Q: What does r2SCAN+rVV10 give for AuFr₂Cl₅ in I4mm, tetragonal?
A: The average QTAIM atomic volume of Fr is 41.3 Å^3, the average QTAIM atomic volume of Au is 20.5 Å^3 and the average QTAIM atomic volume of Cl is 30.4 Å^3.

Q: What does r2SCAN+rVV10 give for C₄H₅ON₂Br in P-1, triclinic?
A: The absolute value of the nuclear quadrupole coupling constant of bromine is 590 MHz and the highest NQR transition frequency for Br is 295 MHz.

Task: estimate the r2SCAN shifted to the HSE06 gap result for InEu₂SbO₇ in Imma, orthorhombic.
Answer: theoretical absorption onset energy minus bandgap 0.18 eV, lowest photon energy with direct absorption coefficient α_dir ≥ 10 μm⁻¹ 3.13 eV, α at 589 nm (direct transitions only) 0.00 per μm and ideal solar cell efficiency η (thickness L = 0.5 μm, direct absorption) 6.6 %

Task: estimate the r2SCAN result for CaCu2 in C2/m.
Answer: Cu 3d PDOS per atom integrated over occupied states 9.8 and mean energy of the filled copper 3d states measured from the Fermi level -3.02 eV

Q: What does r2SCAN+U give for SnCuTeO₆ in C2/c, monoclinic?
A: The mean atomic volume is 11.8 Å³ per atom.

Q: What does r2SCAN give for Co₉YSi₄ in I4/mcm, tetragonal?
A: The average QTAIM atomic volume of Y is 14.3 Å^3, the average QTAIM atomic volume of Co is 11.7 Å^3 and the average QTAIM atomic volume of Si is 12.2 Å^3.

Task: estimate the r2SCAN result for Zr3Ir4 in R-3.
Answer: density of states at the Fermi energy 0.65 per eV per atom

Q: What does r2SCAN give for AlRuTi₆ in C2/m, monoclinic?
A: The volume-normalised absorption cross-section of a small spherical particle in water over 400–700 nm is 12 μm²/μm³ and the volume-normalised absorption cross-section of a small spherical particle in water over 700–1350 nm is 4.3 μm²/μm³.

Task: estimate the r2SCAN+U result for Cr₂La₂BaO₇ in I4/mmm, tetragonal.
Answer: average QTAIM atomic volume of Ba 20.5 Å^3, average QTAIM atomic volume of La 18.0 Å^3, average QTAIM atomic volume of Cr 7.5 Å^3 and average QTAIM atomic volume of O 12.3 Å^3

Q: What does r2SCAN give for YbCdPb in P-62m?
A: The lightness (L*) is 82, the a* is 1, the CIE b* is -1 and the C* is 2.

Q: What does r2SCAN give for Pd₉LaBa₂ in R-3m, rhombohedral?
A: The real permittivity ε′ at 633 nm is 1.2 and the imaginary part of the dielectric function at 633 nm is 21.

Q: What does r2SCAN give for Mn₅V₃Hf₄ in Amm2, orthorhombic?
A: The elastic constant C44 is 79.6 GPa, the elastic constant C55 is 51.8 GPa and the elastic constant C66 is 53.6 GPa.

Q: What does HSE06 give for C₉H₁₀AgNO₂ in P2₁, monoclinic?
A: The theoretical minimum vertical gap between the valence and conduction bands is 4.86 eV and the theoretical E_gap with SO coupling is 4.78 eV.

Task: estimate the r2SCAN result for GaCoLa₄ in C2/c, monoclinic.
Answer: density of states at the Fermi energy 0.90 per eV per atom

Q: What does r2SCAN give for ScAgAl2 in P4/mmm?
A: The average QTAIM atomic volume of Sc is 11.4 Å^3, the average QTAIM atomic volume of Ag is 23.5 Å^3 and the average QTAIM atomic volume of Al is 17.8 Å^3.

Task: estimate the r2SCAN+U result for NiCuGe₂O₆ in C2/c, monoclinic.
Answer: mean atomic volume 10.9 Å³ per atom

Q: What does r2SCAN+rVV10 give for C28H28N2Ni2O14 in P-1?
A: The E_form is -0.44 eV/atom.

Q: What does r2SCAN give for SnIn₂ZnBa in Imm2, orthorhombic?
A: The Zn–In nearest-neighbor distance is 2.66 Å, the Zn–Sn nearest-neighbor distance is 2.81 Å and the Ba–In nearest-neighbor distance is 3.67 Å.

Task: estimate the r2SCAN+rVV10 result for C26H22MnN12 in P-1.
Answer: bulk modulus B0 14 GPa

Q: What does r2SCAN+rVV10 give for chalcopyrite GaSb₀.₅As₀.₅?
A: The me* is 0.05 mₑ.

Task: estimate the r2SCAN result for RhIr4Al5 in P4/mmm.
Answer: E_form -1.07 eV/atom

Q: What does r2SCAN+rVV10 give for C10H9Cl2NO3 in P-1?
A: The me* is 10.00 mₑ.

Q: What does r2SCAN+rVV10 give for Tl₂CsBS₃ in P2₁/m, monoclinic?
A: The E_form is -0.79 eV/atom.

Q: What does r2SCAN give for Zr4Co3Ni in Pmm2?
A: The mean atomic volume is 16.4 Å³ per atom.

Task: estimate the r2SCAN result for BaC₈ in Fddd, orthorhombic.
Answer: bulk modulus B0 142 GPa

Task: estimate the r2SCAN+SOC result for C₁₀H₁₅N₉Zn in P-1, triclinic.
Answer: bandgap (r2SCAN, SOC included) 2.20 eV

Task: estimate the r2SCAN+rVV10 result for ZrInBi in P4/nmm.
Answer: theoretical E_gap with SO coupling 0.00 eV

Task: estimate the r2SCAN result for MoNbB₂ in Pmc2₁, orthorhombic.
Answer: unscreened Drude plasma frequency ħω_p 5.43 eV, smallest eigenvalue of the unscreened plasma frequency tensor 5.12 eV, lowest plasmon energy ħω_pl 23.90 eV, solar-weighted absorptance of an optically thick sample 40 %, visible transmittance T_vis at a film thickness of 10 nm 23 % and energy width ΔE of the hyperbolic window 0.00 eV

Task: estimate the r2SCAN result for InTi₄SbN₂ in P-6m2, hexagonal.
Answer: energy width ΔE of the hyperbolic window 0.00 eV and mean interband ε″ (800–2500 nm) 35

Task: estimate the r2SCAN result for SnAl₃Au₄Sr₂ in P-4m2, tetragonal.
Answer: R at λ = 450 nm 62 %, R at λ = 550 nm 71 %, R at λ = 633 nm 73 % and R at λ = 650 nm 72 %

Task: estimate the r2SCAN result for ZnPd₇P₂Te₂ in I4/mmm, tetragonal.
Answer: Drude plasma frequency 4.44 eV, root mean square (RMS) electron velocity on the Fermi surface 5.67 ×10⁵ m/s, ρ·λ 15.7 ×10⁻¹⁶ Ω m², minimum unscreened plasma frequency 2.75 eV, maximum Drude plasma frequency 5.08 eV and ρλ product along the best axis 12.6 ×10⁻¹⁶ Ω m²

Q: What does r2SCAN+rVV10 shifted to the HSE06 gap give for PdTcBr6 in C2/m?
A: The real part of the refractive index at 589 nm with the electric field 8° off the a axis is 2.67, the n(589 nm, E nearly ⊥ ac) is 2.75 and the refractive index at 589 nm nearly normal to the ab plane is 3.12.